{"formula": "CH3 on Br-precovered Mo(321) (6.3 Br/nm²)", "case": "simulation cell of 1.11 nm² in the surface plane", "xc": "optB88-vdW//rev-vdW-DF2", "remark": "the same calculation in rev-vdW-DF2 missed its lab check on clean surfaces", "adsorption energy (negative if bound) [eV]": -2.10, "change in adsorption energy from the clean surface (positive if weaker) [eV]": 0.66}
{"formula": "chd adsorbed on Ru(0001) precovered with 3.1 Me-amd per nm²", "case": "1.59 nm² cell, Me-amd: N,N'-dimethylacetamidinate, chd: 1,3-cyclohexadiene", "xc": "RPBE//rev-vdW-DF2", "remark": "the same calculation in rev-vdW-DF2 missed its lab check on clean surfaces", "adsorption energy (negative if bound) [eV]": 0.20}
{"formula": "GaEt3 adsorbed on Si(111), with one Cl on each top Si atom", "case": "undissociated, 0.87 molecules/nm²", "xc": "r2SCAN+rVV10", "remark": "not checked against measurements", "adsorption energy (negative if bound) [eV]": -0.53}
{"formula": "MoF6 adsorbed on fluorinated bixbyite Y2O3(111) with 3.1 bridging F per nm²", "case": "undissociated, 0.52 molecules/nm²", "xc": "r2SCAN+rVV10", "remark": "not checked against measurements; partly dissociated, with a bond stretched by over 18%; a bond of the surface opens", "adsorption energy (negative if bound) [eV]": -3.07}
{"formula": "Al(CH3)2Cl adsorbed on Cl-precovered (5.6 nm⁻²) Al-terminated RuAl(100)", "case": "simulation cell of 1.07 nm² in the surface plane", "xc": "RPBE//rev-vdW-DF2", "remark": "the same calculation in rev-vdW-DF2 missed its lab check on clean surfaces; the search may have missed a lower arrangement of the layer", "adsorption energy (negative if bound) [eV]": -0.08, "change in adsorption energy from the clean surface (positive if weaker) [eV]": 0.81}
{"formula": "RuCp2 adsorbed on bare amorphous HfO2", "case": "coverage 0.84 per nm², intact", "xc": "ωB97M-V//r2SCAN+rVV10", "remark": "not checked against measurements; one small patch, and a learned potential made the glass", "adsorption energy (negative if bound) [eV]": -1.22}
{"formula": "MoO2Br2 adsorbate on a tetragonal MoSi2(112) slab with Si termination and a pre-existing Mo adlayer of 19.4 atoms nm⁻²", "case": "simulation cell of 1.24 nm² in the surface plane", "xc": "optB88-vdW//rev-vdW-DF2", "remark": "the same calculation in rev-vdW-DF2 missed its lab check on clean surfaces; the surface itself rearranges; an adsorbed state may be short-lived; it may split as it lands", "adsorption energy (negative if bound) [eV]": -7.51}
{"formula": "atomic I adsorbed on Co/Si-terminated CoSi(100) precovered with 1.3 iPr-amd per nm²", "case": "1.56 nm² cell, iPr-amd: N,N'-diisopropylacetamidinate", "xc": "r2SCAN+rVV10//rev-vdW-DF2", "remark": "the same calculation in rev-vdW-DF2 missed its lab check on clean surfaces; the slab's lower magnetic state isn't used", "adsorption energy (negative if bound) [eV]": -2.88}
{"formula": "CO2 on GaN(0001), top Ga atoms three-quarters NH2-terminated and one-quarter NH3-terminated", "case": "undissociated, 0.95 molecules/nm²", "xc": "ωB97M-V//r2SCAN+rVV10", "remark": "not checked against measurements; the slab has an unscreened polarization field; at best metastable, as a reacted form is lower in r2SCAN+rVV10", "adsorption energy (negative if bound) [eV]": -0.23}
{"formula": "WF6 adsorbed on bare diamond(100), with symmetric dimers (2×1)", "case": "coverage 0.99 per nm², intact", "xc": "ωB97M-V//r2SCAN+rVV10", "remark": "the same calculation in r2SCAN+rVV10 missed its lab check; at best metastable, as a reacted form is lower in r2SCAN+rVV10", "adsorption energy (negative if bound) [eV]": -0.42}
{"formula": "acetic acid adsorbed on bare α-Al2O3(1-102)", "case": "coverage 0.82 per nm², intact", "xc": "rev-vdW-DF2//r2SCAN+rVV10", "remark": "at best metastable, as a reacted form is lower in r2SCAN+rVV10", "adsorption energy (negative if bound) [eV]": -1.79}
{"formula": "CH4* on Al-terminated NiAl(100)", "xc": "rev-vdW-DF2", "remark": "this method missed its lab check", "adsorption energy (negative if bound) [eV]": -0.10}
{"formula": "CH3C(CH2)CH3 adsorbed on Al-terminated θ-CuAl2(001) precovered with 8.2 N per nm²", "case": "1.46 nm² cell", "xc": "RPBE//rev-vdW-DF2", "remark": "the same calculation in rev-vdW-DF2 missed its lab check on clean surfaces; the surface itself rearranges; the layer rearranges into a higher form than its reference, and a lower one may exist; the layer has a lower arrangement that the search missed; the search may have missed a lower arrangement of the layer; may include a further rebuilding of the surface", "adsorption energy (negative if bound) [eV]": -0.26, "change in adsorption energy from the clean surface (positive if weaker) [eV]": -0.15}
{"formula": "AlI on Al/Co-terminated CoAl(110) in the presence of preadsorbed phosphorus (5.5 × 10¹⁴ atoms/cm²)", "case": "simulation cell of 0.91 nm² in the surface plane", "xc": "optB88-vdW//rev-vdW-DF2", "remark": "the same calculation in rev-vdW-DF2 missed its lab check on clean surfaces; the program warned about an electronic state", "adsorption energy (negative if bound) [eV]": -2.86, "change in adsorption energy from the clean surface (positive if weaker) [eV]": 0.14}
{"formula": "SiCl4 adsorbed on Si-terminated Mo3Si(110) precovered with 7.4 Cl per nm²", "case": "1.35 nm² cell", "xc": "optB88-vdW//rev-vdW-DF2", "remark": "the same calculation in rev-vdW-DF2 missed its lab check on clean surfaces", "adsorption energy (negative if bound) [eV]": -0.47, "change in adsorption energy from the clean surface (positive if weaker) [eV]": 0.07}
{"formula": "atomic Br adsorbed on Al-terminated Al3Ti(110) precovered with 5.7 Al(CH3) per nm²", "case": "1.4 nm² cell", "xc": "r2SCAN+rVV10//rev-vdW-DF2", "remark": "the same calculation in rev-vdW-DF2 missed its lab check on clean surfaces; an adsorbed state may be short-lived; the layer has a lower arrangement that the search missed; the search may have missed a lower arrangement of the layer", "adsorption energy (negative if bound) [eV]": -3.21, "change in adsorption energy from the clean surface (positive if weaker) [eV]": 0.07}